Simulation summary

Mo3Cu (Pm-3n) was studied in PBEsol, where its G_Hill equals 108.2 GPa, its Hill-averaged Young's modulus equals 284.6 GPa, its c11 equals 480.2 GPa, its c12 equals 145.9 GPa, its c44 equals 80.23 GPa and its Poisson's ratio from the Hill-averaged bulk and shear moduli equals 0.316.
Zn4SSe2Te (Pmm2) (+3.6% shear strain between [100] and [010]) was studied in HSE06, where its calculated electronic band gap equals 1.98 eV.
ScGa2AlN4 (Amm2) (-0.75% uniaxial strain along [100]) was studied in PBEsol, where its E(ε) − E(0) equals 0.573 meV per atom and its stress along the uniaxial loading direction (positive for tension) equals -1.819 GPa.
Within EAM (force field), TaAu (P4/nmm) (+2.4% uniaxial strain along [100], other dimensions held) (remark: without LO-TO splitting) is found to have a highest-frequency Γ mode without LO–TO splitting of 130 cm⁻¹.
MgLiNaSe2 (P3m1, no. 156) was studied in LDA+SOC, where its calculated electronic band gap equals 1.79 eV.
Within SCAN0, GaAl4P5 (I-4m2) (on the lattice of GaAl4As5) is found to have a calculated smallest direct gap of 3.310 eV.
Within PBEsol, HfSi2GeO8 (Cmm2, no. 35) is found to have a directionally averaged hole effective mass (harmonic mean) of 1.706 m_0, a G_Hill of 143.9 GPa, a Hill-averaged Young's modulus of 361.6 GPa, a Poisson's ratio from the Hill-averaged bulk and shear moduli of 0.257 and an isotropic aggregate VP of 8.269 km s⁻¹.
AlY5Sb6 (R3, no. 146) (constrained to the In5AlSb6 lattice) was studied in LDA, where its calculated smallest direct gap equals 0.982 eV.
Within SCAN0, AlYTe3 (P21/m, no. 11) is found to have a calculated smallest direct gap of 2.512 eV.
Within HSE06, MgSeO4 (Pmn21) is found to have an electron effective mass of 0.49 m_0.
SnS (I4/m, no. 87) was studied in r2SCAN, where its low-frequency dielectric constant equals 16.0. In experiments on SnS (orthorhombic, distorted NaCl, Pnma), the static permittivity is 32.
Ge2Si (I41/amd, no. 141) was studied in Tersoff (force field), where its cell volume per atom equals 21.7 Å³/atom.
Within PBEsol, Cu2SiS2Te (Imm2, no. 44) (16 GPa) (remark: doubtful) is found to have a relative permittivity εr (electronic contribution, averaged over directions) of 10.69 and a mean long-wavelength refractive index of 3.270.
Ge3Si11 (R3m) (+0.8% uniaxial strain along [1-100]) was studied in GFN1-xTB (tight binding), where its E(ε) − E(0) equals 0.515 meV per atom and its stress along the uniaxial loading direction (positive for tension) equals 0.928 GPa.
Within HSE06, Sr2CN2ClBr (Cm, no. 8) is found to have a cell volume per atom of 22.4 Å³/atom.
CdScCsBr6 (P312, no. 149) (constrained to the CsScCdCl6 lattice) was studied in DD-r2SCANH, where its calculated smallest direct gap equals 5.908 eV.